| Compound | System | Functional | Remark | Result |
|---|---|---|---|---|
| 2×1 reconstruction of the Si₀.₅Ge₀.₅ (100) surface terminated with one hydrogen per dimerized atom | reaction RuCp2 → Ru(C5H5)* + C5H5* (RuCp2 = bis(cyclopentadienyl)ruthenium), slab cell with a surface area of 1.22 nm² | HSE06-D3(BJ)//r²SCAN+rVV10 | r2SCAN+rVV10 missed its lab check on barriers; a lower path may exist; one random arrangement of the alloy; other bonds change too; the saddle covers only part of the step | reaction barrier from the adsorbed state 3.03 eV; E_TS relative to the separated reactants 2.33 eV |
| bare TiN(100) surface | reaction [C4H7O2]* + Ru(tmm)(CO)3 → [C4H7O2]Ru(tmm)(CO)2* + CO (Ru(tmm)(CO)3 = tricarbonyl(trimethylenemethane)ruthenium) at a full inhibitor layer of butanoic acid (bound by nPrCOOH → C4H7O2* + ½ H2; 5.6 per nm²), slab cell with a surface area of 1.78 nm² | optB88-vdW//r²SCAN+rVV10 | not checked against measurements; from a constrained structure, not a true saddle; its electronic state is in doubt | reaction barrier from the adsorbed state 7.53 eV |
| Co native oxide surface model: wurtzite CoO(0001), 5.7 OH/nm², all bridging | reaction O-H* + Hf(NO3)4 → O-Hf(NO3)3* + HNO3, slab cell with a surface area of 1.40 nm² | r²SCAN+rVV10 | this method missed its lab check on barriers; a lower path may exist; includes a rearrangement of the surface; the adsorbed molecule has a nearly broken bond | reaction barrier from the adsorbed state 1.25 eV |
| amorphous SiO₂ with 4.1×10¹⁴ OH/cm² | reaction O-H* + AlH3(NMe3) → O-AlH2(NMe3)* + H2 (AlH3(NMe3) = trihydrido(trimethylamine)aluminium), slab cell with a surface area of 1.45 nm² | optB88-vdW//r²SCAN+rVV10 | r2SCAN+rVV10 missed its lab check on barriers; one patch of a glass that a learned potential made; the slab has a lower form | reaction barrier from the adsorbed state 0.47 eV; E_TS relative to the separated reactants -0.90 eV |
| clean (0001) surface of cobalt | reaction Ru(acac)3 → Ru(acac)2* + acac* (Ru(acac)3 = tris(acetylacetonato)ruthenium), slab cell with a surface area of 1.47 nm² | RPBE//r²SCAN+rVV10 | r2SCAN+rVV10 missed its lab check on barriers; crowded by its periodic images; from a constrained structure, not a true saddle; the adsorbed molecule has a nearly broken bond | reaction barrier from the adsorbed state 0.37 eV |
| bare Ir(111) | reaction SiC5H14N* → SiC4H12N* + CH* + H* at a full inhibitor layer of (dimethylamino)trimethylsilane (bound by SiMe3(NMe2) → SiC5H14N* + ½ H2; 1.9 per nm²), 1.59 nm² cell | r²SCAN+rVV10 | this method missed its lab check on layers' densities and losses | ΔE‡ 0.43 eV |
| a-Si₃N₄ surface at coverages of 4.3 nm⁻² for F and 4.3 nm⁻² for NH | reaction RuCp2 → Ru(C5H5)* + C5H5* (opening one of the surface's Si-N bonds; RuCp2 = bis(cyclopentadienyl)ruthenium), slab cell with a surface area of 1.16 nm² | r²SCAN+rVV10 | this method missed its lab check on barriers; a higher saddle may lie on the way; crowded by its periodic images; its edge-sharing tetrahedra may be unusually reactive; one patch of a glass that a learned potential made; the saddle covers only part of the step; the slab has a lower form | reaction barrier from the adsorbed state 2.97 eV; E_TS relative to the separated reactants 2.29 eV |
| bare Ru(0001) | reaction [C6H8]H* + RuO4 → [C6H8]ORuO2(OH)* at a full inhibitor layer of 1-hexyne (bound by BuCCH → C6H9* + ½ H2; 6.3 per nm²), 1.57 nm² cell | optB88-vdW//r²SCAN+rVV10 | not checked against measurements; an unconfirmed saddle; its electronic state is in doubt; the adsorbed precursor is ionized, so this holds only at about one per cell | reaction barrier from the adsorbed state 1.28 eV |
| (2×1)-reconstructed Si(100) with each dimer capped by one OH and one H (OH groups all on the same side of the row) | reaction O-H* + HfCp(NMe2)3 → O-Hf(NMe2)3* + CpH (HfCp(NMe2)3 = (cyclopentadienyl)tris(dimethylamido)hafnium), slab cell with a surface area of 1.18 nm² | ωB97M-V//r²SCAN+rVV10 | r2SCAN+rVV10 missed its lab check on barriers; a higher saddle may lie on the way; a lower path may exist | reaction barrier from the adsorbed state 1.21 eV; E_TS relative to the separated reactants 0.15 eV |
| amorphous MoO3 with 4.1 OH per nm² (a model of molybdenum's native oxide), carrying the product of O-H* + Ru(acac)2(CO)2 → O-Ru(acac)(CO)2* + Hacac | reaction Ru(acac)(CO)2* + H2 → RuH(CO)2* + Hacac, slab cell with a surface area of 1.46 nm² | rev-vdW-DF2//r²SCAN+rVV10 | not checked against measurements; a lower path may exist; one patch of a glass that a learned potential made; the precursor's own reaction is doubtful | reaction barrier from the adsorbed state 1.90 eV; E_TS relative to the separated reactants 1.85 eV |
| amorphous HfO₂ with 6.7×10¹⁴ OH/cm² | reaction [C4H9S]* + Y(MeCp)3 → MeCp* + [C4H9S]Y(MeCp)2 (Y(MeCp)3 = tris(methylcyclopentadienyl)yttrium) at a full inhibitor layer of butanethiol (bound by BuSH + OH* → C4H9S* + H2O; 3.3 per nm²), slab cell with a surface area of 1.19 nm² | optB88-vdW//r²SCAN+rVV10 | not checked against measurements; crowded by its periodic images; from a constrained structure, not a true saddle; one patch of a glass that a learned potential made | reaction barrier from the adsorbed state 1.43 eV |
| bare NiAl(110) surface | reaction Ru(EtCp)2 → C14H17Ru* + H* (by C-H scission; Ru(EtCp)2 = bis(ethylcyclopentadienyl)ruthenium), slab cell with a surface area of 0.92 nm² | r²SCAN+rVV10 | this method missed its lab check on barriers; crowded by its periodic images | reaction barrier from the adsorbed state 0.77 eV; E_TS relative to the separated reactants -0.16 eV |